When Hf₀.₅Zr₀.₅O₂ in the polar orthorhombic Pca2_1 structure with La replacing 12.5% and Ti replacing 6.25% of the cations, charge-balanced by vacancies on 3.12% of the O sites (stress-free, Hf₁₃Zr₁₃La₄Ti₂O₆₂ SQS supercell, one configuration) is calculated with HSE06 (remark: not checked against measurements), the bulk modulus K (VRH) is 179 GPa and the arithmetic mean of the Voigt and Reuss shear moduli is 79 GPa.
We ran r2SCAN+rVV10 on Hf₀.₅Zr₀.₅O₂ (polar orthorhombic, No. 29) doped with La and V on 9.38% and 9.38% of the cation sites respectively (stress-free, Hf₁₃Zr₁₃La₃V₃O₆₄ SQS supercell, one configuration) (remark: not checked against measurements; the polar phase is strongly distorted; uncertain, as one strain is very soft) and found that its bulk modulus K (VRH) is 141 GPa and its arithmetic mean of the Voigt and Reuss shear moduli is 59 GPa.
We ran PBEsol on polar orthorhombic (Pca21) Hf0.5Zr0.5O2 with Ga on 3.12% of the cation sites and P on 3.12% of the cation sites (stress-free, one quasi-random Hf15Zr15GaPO64 cell) (remark: not checked against measurements) and found that its bulk modulus K (VRH) is 192 GPa and its arithmetic mean of the Voigt and Reuss shear moduli is 92 GPa.
When Al/P co-substituted Hf₀.₅Zr₀.₅O₂ (monoclinic, P21/c) with cation fractions of 3.12% and 3.12%, respectively (stress-free, Hf₁₅Zr₁₅AlPO₆₄ SQS supercell, one configuration) is calculated with r2SCAN+rVV10 (remark: not checked against measurements), the bulk modulus K (VRH) is 213 GPa and the arithmetic mean of the Voigt and Reuss shear moduli is 90 GPa.
When HfO₂ in the polar orthorhombic Pca2_1 structure with Y replacing 12.5% and Ge replacing 6.25% of the cations, charge-balanced by vacancies on 3.12% of the O sites (stress-free, Hf₂₆Y₄Ge₂O₆₂ SQS supercell, one configuration) is calculated with HSE06 (remark: not checked against measurements), the bulk modulus K (VRH) is 185 GPa and the arithmetic mean of the Voigt and Reuss shear moduli is 89 GPa.
We ran r2SCAN+rVV10 on polar orthorhombic (Pca21) ZrO2 with Ge on 3.12% of the cation sites and Sn on 3.12% of the cation sites (stress-free, one quasi-random Zr30GeSnO64 cell) (remark: not checked against measurements) and found that its bulk modulus K (VRH) is 189 GPa and its arithmetic mean of the Voigt and Reuss shear moduli is 100 GPa.
We ran r2SCAN+rVV10 on polar orthorhombic (Pca21) ZrO2 with Si on 3.12% of the cation sites and Sn on 3.12% of the cation sites (stress-free, one quasi-random Zr30SiSnO64 cell) (remark: not checked against measurements) and found that its bulk modulus K (VRH) is 182 GPa and its arithmetic mean of the Voigt and Reuss shear moduli is 94 GPa.
We ran r²SCAN on Eu-doped polar orthorhombic ZrO₂ (Pca2₁) with Eu on 12.5% of cation sites and charge-compensating vacancies on 3.12% of O sites (stress-free, Zr₂₈Eu₄O₆₂ SQS supercell, one configuration) (remark: not checked against measurements; a more distorted form of the stress-free polar phase is lower) and found that its bulk modulus K (VRH) is 198 GPa and its arithmetic mean of the Voigt and Reuss shear moduli is 86 GPa.
When monoclinic (P21/c) HfO2 with Ho on 12.5% of the cation sites and compensating vacancies on 3.12% of the O sites (stress-free, one quasi-random Hf28Ho4O62 cell) is calculated with r2SCAN+rVV10 (remark: not checked against measurements), the bulk modulus K (VRH) is 192 GPa and the arithmetic mean of the Voigt and Reuss shear moduli is 93 GPa.
We ran r2SCAN+rVV10 on monoclinic Hf₀.₅Zr₀.₅O₂, space group P21/c, anion-doped with carbon (1.56% of anion sites) and containing 1.56% compensating oxygen vacancies (stress-free, Hf₁₆Zr₁₆CO₆₂ SQS supercell, one configuration) (remark: not checked against measurements) and found that its bulk modulus K (VRH) is 200 GPa and its arithmetic mean of the Voigt and Reuss shear moduli is 97 GPa.
We ran LDA on HfO₂ (polar orthorhombic, No. 29) doped with Sc and W on 12.5% and 6.25% of the cation sites respectively (stress-free, Hf₂₆Sc₄W₂O₆₄ SQS supercell, one configuration) (remark: not checked against measurements) and found that its bulk modulus K (VRH) is 217 GPa and its arithmetic mean of the Voigt and Reuss shear moduli is 112 GPa.
When Hf₀.₅Zr₀.₅O₂ (polar orthorhombic, No. 29) doped with Ca and Ta on 3.12% and 6.25% of the cation sites respectively (stress-free, Zr₁₅Hf₁₄Ta₂CaO₆₄ SQS supercell, one configuration) is calculated with r²SCAN (remark: not checked against measurements), the bulk modulus K (VRH) is 207 GPa and the arithmetic mean of the Voigt and Reuss shear moduli is 109 GPa.
We ran r2SCAN+rVV10 on Ho-doped polar orthorhombic ZrO₂ (Pca2₁) with Ho on 6.25% of cation sites and charge-compensating vacancies on 1.56% of O sites (stress-free, Zr₃₀Ho₂O₆₃ SQS supercell, one configuration) (remark: not checked against measurements) and found that its bulk modulus K (VRH) is 207 GPa and its arithmetic mean of the Voigt and Reuss shear moduli is 100 GPa.
We ran LDA on Hf₀.₅Zr₀.₅O₂ (polar orthorhombic, No. 29) doped with Al and P on 6.25% and 6.25% of the cation sites respectively (stress-free, Hf₁₄Zr₁₄Al₂P₂O₆₄ SQS supercell, one configuration) (remark: not checked against measurements; uncertain, as one strain is very soft) and found that its bulk modulus K (VRH) is 200 GPa and its arithmetic mean of the Voigt and Reuss shear moduli is 90 GPa.
We ran r2SCAN+rVV10 on monoclinic (P21/c) Hf0.5Zr0.5O2 with Ge on 6.25% of the cation sites and Ce on 6.25% of the cation sites (stress-free, one quasi-random Hf14Zr14Ge2Ce2O64 cell) (remark: not checked against measurements) and found that its bulk modulus K (VRH) is 195 GPa and its arithmetic mean of the Voigt and Reuss shear moduli is 83 GPa.
When Hf₀.₅Zr₀.₅O₂ (polar orthorhombic, No. 29) doped with Sc and P on 9.38% and 9.38% of the cation sites respectively (stress-free, Hf₁₃Zr₁₃Sc₃P₃O₆₄ SQS supercell, one configuration) is calculated with r²SCAN (remark: not checked against measurements), the bulk modulus K (VRH) is 176 GPa and the arithmetic mean of the Voigt and Reuss shear moduli is 71 GPa.
We ran r²SCAN on Y-doped polar orthorhombic Hf₀.₇₅Zr₀.₂₅O₂ (Pca2₁) with Y on 12.5% of cation sites and charge-compensating vacancies on 3.12% of O sites (stress-free, Hf₂₁Zr₇Y₄O₆₂ SQS supercell, one configuration) (remark: not checked against measurements) and found that its bulk modulus K (VRH) is 205 GPa and its arithmetic mean of the Voigt and Reuss shear moduli is 92 GPa.
We ran r2SCAN+rVV10 on aluminum-doped Hf₀.₇₅Zr₀.₂₅O₂, monoclinic P21/c polymorph, 6.25% cation-site substitution, 1.56% of O sites vacant as compensation (stress-free, Hf₂₃Zr₇Al₂O₆₃ SQS supercell, one configuration) (remark: not checked against measurements) and found that its bulk modulus K (VRH) is 197 GPa and its arithmetic mean of the Voigt and Reuss shear moduli is 94 GPa.
When tetragonal (P42/nmc) ZrO2 with Mg on 6.25% of the cation sites and Nb on 12.5% of the cation sites (stress-free, one quasi-random Zr26Nb4Mg2O64 cell) is calculated with r2SCAN+rVV10 (remark: not checked against measurements), the bulk modulus K (VRH) is 183 GPa and the arithmetic mean of the Voigt and Reuss shear moduli is 58 GPa.
When polar orthorhombic (Pca21) ZrO2 with Y on 12.5% of the cation sites, Si on 6.25% of the cation sites and compensating vacancies on 3.12% of the O sites (stress-free, one quasi-random Zr26Y4Si2O62 cell) is calculated with r2SCAN+rVV10 (remark: not checked against measurements), the bulk modulus K (VRH) is 190 GPa and the arithmetic mean of the Voigt and Reuss shear moduli is 80 GPa.
We ran r2SCAN+rVV10 on La/Mo co-substituted ZrO₂ (monoclinic, P21/c) with cation fractions of 12.5% and 6.25%, respectively (stress-free, Zr₂₆La₄Mo₂O₆₄ SQS supercell, one configuration) (remark: not checked against measurements; the monoclinic phase is strongly distorted) and found that its bulk modulus K (VRH) is 138 GPa and its arithmetic mean of the Voigt and Reuss shear moduli is 60 GPa.
When polar o-phase ZrO₂ (Pca21, No. 29) with anion-site fractions of 1.56% N and 1.56% Cl (unstrained Zr₃₂O₆₂NCl supercell) is calculated with r2SCAN+rVV10 (remark: not checked against measurements), the bulk modulus K (VRH) is 206 GPa and the arithmetic mean of the Voigt and Reuss shear moduli is 106 GPa.
When ZrO₂ (polar orthorhombic, No. 29) doped with Si and Ce on 3.12% and 3.12% of the cation sites respectively (stress-free, Zr₃₀SiCeO₆₄ SQS supercell, one configuration) is calculated with PBEsol (remark: not checked against measurements; uncertain, as one strain is very soft), the bulk modulus K (VRH) is 196 GPa and the arithmetic mean of the Voigt and Reuss shear moduli is 92 GPa.